DFT results

Crystal & Space group & Functional & Remark & Result \\
\hline
pyrochlore La2Zr2O7 & - & r2SCAN meta-GGA & - & energy given off on taking up solid Al 0.54 eV per Al atom; mass that the first step takes up as Al 23.6 % \\
HfZrN2 & P4/mmm & r2SCAN meta-GGA & the crystal is unstable & energy given off on taking up solid Al 0.43 eV per Al atom \\
Nb4O5 & Cmmm & r2SCAN meta-GGA & the crystal is unstable & energy given off on taking up solid Al 2.61 eV per Al atom \\